Computed values

| Formula | Space group | Method | Result | observed |
|---|---|---|---|---|
| Pd5Ag4 | I4/mmm | DFT (r2SCAN) | D(E) averaged from about 0.2 eV below to about 0.2 eV above E_F 0.488 states/eV per atom | - |
| tetragonal zirconia | - | HSEsol | theoretical E_g^dir 5.753 eV | ZrO2 (tetragonal, P42/nmc): smallest direct gap = 5.87 eV (film, nanostructure, 5 nm layers in Al2O3 nanolaminate, Al2O3 absorption subtracted, optical transmission and reflection) |